Crystal, Symmetry, Case, Functional, Remark, Result
Sr3SbO6, R-3, -, r²SCAN+D3(BJ)-ATM+SOC, -, DOS near EF (about ±0.4 eV) 0.835 states/eV per atom
CaPtSn, P31m, "neutral Pt vacancy (next to 6 Ca and 3 Sn), 27-atom cell", r²SCAN+D3(BJ)-ATM+SOC, -, DOS near EF (about ±0.4 eV) 0.443 states/eV per atom
MgZr3C2, P63/mmc, "neutral Zr interstitial, 36-atom cell", r²SCAN+D3(BJ), -, DOS near EF (about ±0.4 eV) 0.442 states/eV per atom
VPd9Sn2, P4/mmm, "Si substitutional on Sn, 1 in 4", AM05, -, DOS near EF (about ±0.4 eV) 0.607 states/eV per atom; spin polarisation near the Fermi level 38.76 %; largest local spin magnetic moment μ_spin 1.083 Bohr magnetons
Fe2Pt3, Fdd2, "neutral vacancy on the Pt sublattice (site 2 of 2), 30-atom cell", r²SCAN, -, DOS near EF (about ±0.4 eV) 0.642 states/eV per atom; spin polarisation near the Fermi level -50.54 %; total spin magnetic moment of the cell 45.88 Bohr magnetons; largest local spin magnetic moment μ_spin 3.427 Bohr magnetons
TiIrSi, Pnma, "neutral Ti on the Ir site, 24-atom cell", r²SCAN, "doubtful: the average over energy may be far from the value at the Fermi level itself, and can even change the other way", DOS near EF (about ±0.4 eV) 0.580 states/eV per atom
TiV3C2P2, P3m1, "neutral P vacancy (next to 3 Ti and 3 V), 32-atom cell", HSE, -, DOS near EF (about ±0.4 eV) 0.357 states/eV per atom
TaNbRu4Rh2, P4/mmm, -, GGA-PBEsol, -, DOS near EF (about ±0.4 eV) 0.934 states/eV per atom
Nb6MoCr, I4/mmm, "Sb substitutional on Cr, 1 in 4", HSE03, -, DOS near EF (about ±0.4 eV) 0.888 states/eV per atom
Ca5Ge3H, I4/mcm, "neutral H interstitial, 36-atom cell", r²SCAN+SOC, -, DOS near EF (about ±0.4 eV) 0.432 states/eV per atom
YSc2GaN, P4/mmm, "neutral O interstitial, 30-atom cell", HISS, -, DOS near EF (about ±0.4 eV) 0.329 states/eV per atom
TaWSe2Te2, P3m1, -, optB88-vdW, -, DOS near EF (about ±0.4 eV) 0.414 states/eV per atom
Y3Pd2, R-3, -, HISS, -, DOS near EF (about ±0.4 eV) 0.778 states/eV per atom
tetragonal FeSi2, -, "Ca substitutional on Fe, 1 in 8", LDA, -, DOS near EF (about ±0.4 eV) 0.542 states/eV per atom; spin polarisation near the Fermi level 8.54 %; total spin magnetic moment of the cell 1.733 Bohr magnetons; largest local spin magnetic moment μ_spin 0.387 Bohr magnetons
Pt3Ge2, Cmcm, "Sn substituting for Ge (7-fold site), 1 in 12", r²SCAN+SOC, -, DOS near EF (about ±0.4 eV) 0.382 states/eV per atom
Hf3SnSe6Te2, -, sheet, HSE, -, DOS near EF (about ±0.4 eV) 0.094 states/eV per atom
TiRuGe, Pnma, "Si substitutional on Ge, 1 in 8", GGA-PBEsol, -, DOS near EF (about ±0.4 eV) 0.590 states/eV per atom
Hf4Ru7Ge6, Im-3m, -, TASK, "doubtful: the average over energy may be far from the value at the Fermi level itself, and can even change the other way", DOS near EF (about ±0.4 eV) 0.431 states/eV per atom
Ti6PdAu, Pm-3, "In substituting for Pd, 1 in 4", r²SCAN+SOC, -, DOS near EF (about ±0.4 eV) 1.061 states/eV per atom
WRu2Pt, P4/mmm, "neutral Ru on the Pt site, 32-atom cell", LDA (VWN), -, DOS near EF (about ±0.4 eV) 0.638 states/eV per atom
Ti4TaRu3Al2, P4mm, -, r²SCAN+rVV10, -, DOS near EF (about ±0.4 eV) 0.868 states/eV per atom
SrMg2ScAu4, R-3m, "neutral vacancy on the Sr sublattice, 32-atom cell", GGA-PBEsol, -, DOS near EF (about ±0.4 eV) 0.555 states/eV per atom
rock-salt TiC, -, "Cu substitutional on Ti, 1 in 16", r²SCAN, -, DOS near EF (about ±0.4 eV) 0.196 states/eV per atom
Sc8Se5S, Immm, -, r²SCAN, -, "DOS near EF (about ±0.4 eV) 0.591 states/eV per atom; E_mix (ref. Sc4S3 and Sc4Se3, both Cmmm) 8.352 meV atom⁻¹"
Ag3In, C2/m, "Cd substitutional on In, 1 in 8", GGA-PBEsol, -, DOS near EF (about ±0.4 eV) 0.301 states/eV per atom
V3S2, -, 2D sheet, WC, -, DOS near EF (about ±0.4 eV) 0.791 states/eV per atom
SrCuGaSi2, I-4m2, "neutral Cu on the Si site, 25-atom cell", HSE, -, DOS near EF (about ±0.4 eV) 0.183 states/eV per atom
BaAu4In6, P-6m2, -, HISS, doubtful, DOS near EF (about ±0.4 eV) 0.330 states/eV per atom
Heusler MnFe2Al, Fm-3m, "Pb substituting for Al, 1 in 8", r²SCAN, not the ground state, DOS near EF (about ±0.4 eV) 0.987 states/eV per atom; spin polarisation near the Fermi level -49.45 %; total spin magnetic moment of the cell 62.34 Bohr magnetons; largest local spin magnetic moment μ_spin 2.949 Bohr magnetons
L21 FeCo2Ga, -, "Pd substitutional on Co, 1 in 16", r²SCAN+rVV10, -, DOS near EF (about ±0.4 eV) 0.361 states/eV per atom; spin polarisation near the Fermi level -3.96 %; total spin magnetic moment of the cell 41.51 Bohr magnetons; largest local spin magnetic moment μ_spin 3.009 Bohr magnetons
Ni2Au3CuSn6, P-3m1, "neutral Au on the Sn site (site 3 of 3), 36-atom cell", r²SCAN, -, DOS near EF (about ±0.4 eV) 0.380 states/eV per atom
HfTiGe, P4/nmm, "neutral vacancy on the Ge sublattice, 24-atom cell", HSE, -, DOS near EF (about ±0.4 eV) 0.622 states/eV per atom